Calculated properties

Q: What does r²SCAN give for a cadmium-for-antimony substitution (CdSb) in famatinite Cu3S4Sb (1 in 4)?
A: The density of states N(E) averaged over approximately E_F ± 0.4 eV is 0.441 states/eV per atom.

Q: What does r2SCAN+rVV10 give for Cu substituting for Ni in Ca4Ni (R-3m) (1 in 7)?
A: The density of states N(E) averaged over approximately E_F ± 0.4 eV is 0.701 states/eV per atom.

Q: What does HISS give for a neutral platinum-on-chromium antisite defect (PtCr) in CrPt3 (I4/mmm) (32-atom cell)?
A: The density of states N(E) averaged over approximately E_F ± 0.4 eV is 0.525 states/eV per atom, the spin polarization around the Fermi energy is -16.32 %, the cell spin magnetic moment is 6.859 μB and the largest local spin magnetic moment μ_spin is 3.668 μB.

Task: estimate the GGA-PBEsol result for a platinum-for-rhodium substitution (PtRh) in NbRh3 (Pm-3m) (8.33% Pt).
Answer: density of states N(E) averaged over approximately E_F ± 0.4 eV 0.598 states/eV per atom

Task: estimate the r2SCAN+SOC result for BiCuPd6 (P4/mmm).
Answer: density of states N(E) averaged over approximately E_F ± 0.4 eV 0.846 states/eV per atom

Task: estimate the r²SCAN result for Se substituting for Ru in Ca2Ru2O7 (I41/amd) (1 in 8).
Answer: density of states N(E) averaged over approximately E_F ± 0.4 eV 0.578 states/eV per atom

Task: estimate the HSE result for a neutral indium monovacancy (VIn) (next to 12 Ag) in Ag10In3Sb2Sn (Pm) (32-atom cell) (remark: doubtful: a label or description may not fit the structure that was computed).
Answer: density of states N(E) averaged over approximately E_F ± 0.4 eV 0.266 states/eV per atom

Task: estimate the r²SCAN result for a barium-for-strontium substitution (BaSr) in AgAuSr (Pnma) (1 in 8).
Answer: density of states N(E) averaged over approximately E_F ± 0.4 eV 0.322 states/eV per atom